According to PET-OMat-S (machine-learned potential), Li2GeSTe2 (P3m1, #156) has a lowest Γ-point phonon frequency excluding acoustic modes (imaginary reported as negative) of 42.77 cm⁻¹.
According to PBEsol, ZnNiRhHf (I-4m2, #119) has a lowest Γ-point phonon frequency excluding acoustic modes (imaginary reported as negative) of 135.2 cm⁻¹, a phonon-limited in-plane resistivity ρ_ab at 300 K of 37.14 μΩ-cm, a phonon contribution to the c-axis resistivity at 300 K of 4.984 μΩ-cm, a total EPC strength λ of 0.219 and a conduction-electron mean free path at 300 K of 11.45 nm.
At the PBEsol level, Tl2CaI4 (C2/m, #12) (under an applied pressure of 3 GPa) shows a lowest Γ-point phonon frequency excluding acoustic modes (imaginary reported as negative) of 23.73 cm⁻¹, a direction-averaged optical dielectric constant of 6.505 and an orientationally averaged refractive index in the long-wavelength limit of 2.550.
At the PET-OMAD-S (machine-learned potential) level, SnZnScMg (F-43m, #216) shows a lowest Γ-point phonon frequency excluding acoustic modes (imaginary reported as negative) of 115.5 cm⁻¹.
At the rVV10 level, anatase TiO2 shows a lowest Γ-point phonon frequency excluding acoustic modes (imaginary reported as negative) of 123.2 cm⁻¹.
According to HISS+SOC, Y3MgC (Pm-3m, #221) (+3% [110] uniaxial strain) has a lowest Γ-point phonon frequency excluding acoustic modes (imaginary reported as negative) of 99.10 cm⁻¹.
At the LDA level, HfCu2P2 (P-3m1, #164) shows a lowest Γ-point phonon frequency excluding acoustic modes (imaginary reported as negative) of 120.5 cm⁻¹.
According to PET-MAD-S 1.6 (machine-learned potential), RhSc5 (C2/m, #12) has a lowest Γ-point phonon frequency excluding acoustic modes (imaginary reported as negative) of 98.89 cm⁻¹.
According to PBEsol, Rh3TaTi4 (P4/mmm, #123) (constrained to the Ti4TaCu3 lattice) has a lowest Γ-point phonon frequency excluding acoustic modes (imaginary reported as negative) of 53.55 cm⁻¹.
According to HSE06, Ti2AlN (P63/mmc) (-0.5% biaxial strain in the (0001) plane) has a lowest Γ-point phonon frequency excluding acoustic modes (imaginary reported as negative) of 110.4 cm⁻¹.
According to HSEsol, BiIn2Ni4Ti4Sb (I-4, #82) ((001) biaxial strain, ε = -1.5%) has a lowest Γ-point phonon frequency excluding acoustic modes (imaginary reported as negative) of 96.70 cm⁻¹.
At the r2SCAN level, SnHfO4 (Cmmm, #65) (under an applied pressure of 9 GPa) shows a lowest Γ-point phonon frequency excluding acoustic modes (imaginary reported as negative) of 87.68 cm⁻¹, a lattice thermal conductivity (κ_xx + κ_yy + κ_zz)/3 at 300 K of 36.35 W/m·K and an average lattice thermal conductivity of the isotopically pure crystal at 300 K of 37.08 W/m·K.
At the r2SCAN level, Hf2NbRh6Zn3 (Immm) (-0.75% uniaxial strain along [010]) shows a lowest Γ-point phonon frequency excluding acoustic modes (imaginary reported as negative) of 77.69 cm⁻¹.
At the PET-MAD-S 1.6 (machine-learned potential) level, Sr2CdSb2 (Cmc21) (+1% uniaxial strain along [001]) shows a lowest Γ-point phonon frequency excluding acoustic modes (imaginary reported as negative) of 50.29 cm⁻¹.
At the r2SCAN level, RbMgBi (P4/nmm) (-2.25% biaxial strain in the (110) plane, other dimensions held) shows a lowest Γ-point phonon frequency excluding acoustic modes (imaginary reported as negative) of 54.22 cm⁻¹.
At the r2SCAN level, Rh3Nb (Pm-3m, #221) ((111) biaxial strain, ε = -1%) shows a lowest Γ-point phonon frequency excluding acoustic modes (imaginary reported as negative) of 145.5 cm⁻¹.
According to PBEsol, GaInNSb (Pm, #6) (constrained to the InGaNAs lattice) has a lowest Γ-point phonon frequency excluding acoustic modes (imaginary reported as negative) of 31.79 cm⁻¹.
At the rev-vdW-DF2 level, ZrTe (P-6m2) (+2.4% biaxial strain in the (10-10) plane) shows a lowest Γ-point phonon frequency excluding acoustic modes (imaginary reported as negative) of 186.9 cm⁻¹.
According to PBEsol, In3Sc4N7 (R3m, #160) (-4.5% [0001] uniaxial strain) has a lowest Γ-point phonon frequency excluding acoustic modes (imaginary reported as negative) of 73.84 cm⁻¹, a direction-averaged optical dielectric constant of 9.776 and an orientationally averaged refractive index in the long-wavelength limit of 3.127.
At the PBEsol level, Sc2RuNi (P4/mmm) (at 20 GPa) shows a lowest Γ-point phonon frequency excluding acoustic modes (imaginary reported as negative) of 170.4 cm⁻¹.
According to PET-OMat-S (machine-learned potential), BiZnTi (I4/mmm, #139) (+1.8% shear, axes [110] and [001]) has a lowest Γ-point phonon frequency excluding acoustic modes (imaginary reported as negative) of 54.39 cm⁻¹.
According to HSE06+D3(BJ), 3R-TaSe2 (R3m, #160) has a lowest Γ-point phonon frequency excluding acoustic modes (imaginary reported as negative) of 150.9 cm⁻¹.
At the SG4 level, InScO2 (R-3m) shows a lowest Γ-point phonon frequency excluding acoustic modes (imaginary reported as negative) of 96.21 cm⁻¹.
According to optB88-vdW, Cu2Ta (I4/mmm, #139) has a lowest Γ-point phonon frequency excluding acoustic modes (imaginary reported as negative) of 129.3 cm⁻¹.
At the MACE-MPA-0 (machine-learned potential) level, In2PSb (R3m, #160) shows a lowest Γ-point phonon frequency excluding acoustic modes (imaginary reported as negative) of 42.99 cm⁻¹.
According to PET-OMat-S (machine-learned potential), MnBa2O3 (Immm, #71) has a lowest Γ-point phonon frequency excluding acoustic modes (imaginary reported as negative) of 90.11 cm⁻¹.
According to r2SCAN, GeS2 (I-42d) has a lowest Γ-point phonon frequency excluding acoustic modes (imaginary reported as negative) of 101.8 cm⁻¹, a lattice thermal conductivity (κ_xx + κ_yy + κ_zz)/3 at 300 K of 7.180 W/m·K, a κ_ph(300 K) perpendicular to the c axis of 6.225 W/m·K, a κ_L along the c axis at 300 K of 9.092 W/m·K and an average lattice thermal conductivity of the isotopically pure crystal at 300 K of 7.389 W/m·K.
At the PBEsol level, ZrMgNa2S4 (P2/m, #10) (constrained to the Na2MgZrSe4 lattice) shows a lowest Γ-point phonon frequency excluding acoustic modes (imaginary reported as negative) of 38.87 cm⁻¹, a direction-averaged optical dielectric constant of 5.980 and an orientationally averaged refractive index in the long-wavelength limit of 2.445.
According to non-SCC DFTB (tight binding), beta-cristobalite SiO2 (I-42d) (+3% shear strain between [110] and [001]) has a lowest Γ-point phonon frequency excluding acoustic modes (imaginary reported as negative) of 131.0 cm⁻¹.
At the CHGNet 0.3.0 (machine-learned potential) level, Pd8TeS (P-4) (-0.8% biaxial strain in the (001) plane) shows a lowest Γ-point phonon frequency excluding acoustic modes (imaginary reported as negative) of 40.80 cm⁻¹.
According to r2SCAN, Pt2Hf3 (P-3m1, #164) has a lowest Γ-point phonon frequency excluding acoustic modes (imaginary reported as negative) of 66.44 cm⁻¹.
At the PET-OMAD-S (machine-learned potential) level, HgScAu2Si2 (P-6m2) shows a lowest Γ-point phonon frequency excluding acoustic modes (imaginary reported as negative) of 68.10 cm⁻¹.